[r²SCAN] Ga8Ir3Tb3 [Immm, #71]: electrons per atom (filled shells, Ga 4p) = 2.2, band centre from the Fermi level (filled shells, Ga 4p) = -3.49 eV
[r²SCAN] RhAu7 [Fm-3m]: electrons per atom (filled shells, Rh 4d) = 8.5, band centre from the Fermi level (filled shells, Rh 4d) = -1.28 eV, electrons per atom (filled shells, Au 5d) = 9.7, band centre from the Fermi level (filled shells, Au 5d) = -4.16 eV
[r²SCAN] Co2S6Ta9 [P-62m, #189]: electrons per atom (filled shells, Co 3d) = 7.8, band centre from the Fermi level (filled shells, Co 3d) = -2.69 eV, electrons per atom (filled shells, Ta 5d) = 4.0, band centre from the Fermi level (filled shells, Ta 5d) = -3.09 eV, electrons per atom (filled shells, S 3p) = 4.4, band centre from the Fermi level (filled shells, S 3p) = -5.21 eV
[r2SCAN+U] MgNb4O12V [P1, #1]: electrons per atom (filled shells, Nb 4d) = 2.5, band centre from the valence band top (filled shells, Nb 4d) = -6.11 eV, electrons per atom (filled shells, V 3d) = 3.4, band centre from the valence band top (filled shells, V 3d) = -1.33 eV, electrons per atom (filled shells, O 2p) = 4.9, band centre from the valence band top (filled shells, O 2p) = -4.84 eV
[r²SCAN] HgLu3Ru2 [P4/mmm, #123]: electrons per atom (filled shells, Hg 5d) = 9.8, band centre from the Fermi level (filled shells, Hg 5d) = -7.84 eV
[r²SCAN] La2MnN4 [Pnma, #62]: electrons per atom (filled shells, N 2p) = 3.9, band centre from the Fermi level (filled shells, N 2p) = -3.48 eV
[r2SCAN+rVV10] C16H14N4O6 [C2/c, #15]: electrons per atom (filled shells, N 2p) = 3.5, band centre from the valence band top (filled shells, N 2p) = -6.67 eV
[r2SCAN+U] ordered NpOBr0.5Cl0.5 [P4mm, #99]: electrons per atom (filled shells, Br 4p) = 5.3, band centre from the valence band top (filled shells, Br 4p) = -4.37 eV, electrons per atom (filled shells, Cl 3p) = 5.4, band centre from the valence band top (filled shells, Cl 3p) = -4.69 eV